crystal; system; functional; remark; area-normalised count of contacts from film nitrogen to electrode tungsten [per nm²]; shortest contact distance between film N and electrode W atoms [Å]; average length of interfacial contacts between N atoms of the film and W atoms of the electrode [Å]; area-normalised count of contacts from film aluminum to electrode tungsten [per nm²]; shortest contact distance between film Al and electrode W atoms [Å]; average length of interfacial contacts between Al atoms of the film and W atoms of the electrode [Å]
short-circuited W(110)/wurtzite Al0.67Sc0.33N(0001)/W(110) capacitor; 10 cation planes thick, ordered alloy with zigzag chains of the rarer cation, bcc W strained to fit the film, abrupt single-domain model, at the interface that the polarization points toward; r2SCAN+rVV10; not checked against measurements; 1.2; 2.68; 2.68; 19.3; 2.75; 3.03